First-principles data

[DFT-HSE06] MgH4O2I2 [C2/m], Te substituting for I, 1 in 6: calculated largest spacing between adjacent energy levels near the Fermi level = 2.511 eV, calculated electronic gap between occupied and empty levels = 1.195 eV, net spin magnetic moment per cell = 1 Bohr magnetons, maximum atom-resolved spin moment = 0.401 Bohr magnetons
[PET-OMat-S (machine-learned potential)] orthorhombic Pt3Ti3Ge2Si [Imm2], neutral platinum on the germanium site, supercell size: 36 atoms, reference: pure elements: formation enthalpy = 1.69 eV
[DFT-HSE06] monoclinic Ge7C [Pm], aluminum atom occupying a germanium lattice site (site 3 of 7), 1 out of 28: electronic density of states near the Fermi level (within about 0.4 eV) = 0.089 states/eV per atom
[PET-OMat-S (machine-learned potential)] IrPt3 [P4/nmm]: volume = 15.3 Å³/atom
[DFT-PBEsol] tetragonal Cu2MoTi5 [I4/mmm], neutral titanium on the molybdenum site, periodic cell with 32 atoms: electronic density of states near the Fermi level (within about 0.4 eV) = 1.324 states/eV per atom
[DFT-PBEsol] tetragonal Ni3Pt2CoFe2 [P4mm], copper atom occupying a cobalt lattice site, 1 out of 4: electronic density of states near the Fermi level (within about 0.4 eV) = 0.931 states/eV per atom, spin polarization near the Fermi level = -54.17 %, net spin magnetic moment per cell = 38.99 Bohr magnetons, maximum atom-resolved spin moment = 2.980 Bohr magnetons
[DFT-r2SCAN] Sn2Se3 [Pnma], (010) surface, 4.0 Å film: CBM depth below vacuum = 3.68 eV
[DFT-HSE06] rhombohedral ordered LaCsSe0.75S0.25Te [R3m]: E_f = -1.86 eV atom⁻¹
[r2SCAN+D3(BJ)] trigonal ordered PtS0.25Se1.75 [P3m1], rhodium atom occupying a platinum lattice site (site 4 of 4), 1 out of 12: electronic density of states near the Fermi level (within about 0.4 eV) = 0.154 states/eV per atom
[optB86b-vdW] IrNi2 [I4/mmm], Pt substituting for Ir, 11.1% Pt: electronic density of states near the Fermi level (within about 0.4 eV) = 1.700 states/eV per atom
[DFT-PBEsol] BiRh2La2, (100) slab, film thickness ~8 Å, plane indexed on the ordered lattice, Nd replacing the outermost La atoms: electronic density of states near the Fermi level (within about 0.2 eV) = 1.225 states/eV per atom, spin polarization near the Fermi level = 62.02 %, maximum atom-resolved spin moment = 3.107 Bohr magnetons
[r2SCAN-L] trigonal In3Pd2 [P-3m1], niobium atom occupying a palladium lattice site, x_Nb = 16.7%: electronic density of states near the Fermi level (within about 0.4 eV) = 0.457 states/eV per atom